DFT results

- CsTmSiS4 (space group P2_12_12_1, No. 19): r²SCAN+rVV10 bulk modulus B_0 30 GPa
- Sc4ZrSb5 (space group Immm, No. 71): r²SCAN+rVV10 bulk modulus B_0 78 GPa
- YCuW2O8 (space group P-1, No. 2): r²SCAN bulk modulus B_0 98 GPa
- MnNi4Zn (space group C2/m, No. 12): r²SCAN bulk modulus B_0 177 GPa
- TiFeRhSn (space group F-43m, No. 216): r²SCAN bulk modulus B_0 169 GPa
- PrOs2B2 (space group Fddd): r²SCAN bulk modulus B_0 204 GPa
- C16H16Cl2O2Sn (space group Cc, No. 9): r²SCAN+rVV10 bulk modulus B_0 12 GPa
- TaRhAu2 (space group Pmma, No. 51): r²SCAN bulk modulus B_0 182 GPa